Computed values

Task: estimate the r2SCAN ΔSCF on r2SCAN+rVV10 geometries result for a surface Hf atom (bonded to 6 O, and to O of the adsorbate; 1.3 Å below the adsorbate-free surface's top heavy atom) beside intact adsorbed CO2 on pristine (-111) facet of m-HfO2 (coverage 0.76 per nm²) (remark: its lab check passed, but had no case like this; its calibration, in a metal, may not carry over; less sure for a transition metal in a compound).
Answer: core-level Hf 4f7/2 binding energy (from the vacuum level of the adsorbate-free surface, calibrated to one measured line) 21.69 eV

Task: estimate the r2SCAN ΔSCF on r2SCAN+rVV10 geometries result for a Hf atom (in Cl3Hf; bonded to 3 Cl, and to 3 N of the surface) of the adsorbed product of the step N-H* + HfCl4 → N-HfCl3* + HCl on SiO2(101) (α-cristobalite, 4.9 NH2 nm⁻²) (coverage 0.61 per nm²) (remark: its lab check passed, but had no case like this; one of several forms of this termination; the surface is metastable, as it has a lower form; its calibration, in a metal, may not carry over; the product may have lower forms; less sure for a transition metal in a compound).
Answer: core-level Hf 4f7/2 binding energy (from the vacuum level of the adsorbate-free surface, calibrated to one measured line) 21.06 eV

Q: What does HSE06 ΔSCF on r2SCAN+rVV10 geometries give for a Hf atom (in C9H17HfN2; bonded to 2 N and 5 C, and to N of the surface) of the adsorbed product of the step N-H* + HfCp(NMe2)3 → N-Hf(C5H5)(NMe2)2* + HNMe2 on NH2/NH-terminated β-Si3N4(0001) with 6.0 NH2 nm⁻² and 6.0 NH nm⁻² (coverage 0.67 per nm²) (remark: its lab check passed, but had no case like this; its calibration, in a metal, may not carry over; the product may have lower forms; less sure for a transition metal in a compound)?
A: The core-level Hf 4f7/2 binding energy (from the vacuum level of the adsorbate-free surface, calibrated to one measured line) is 19.72 eV.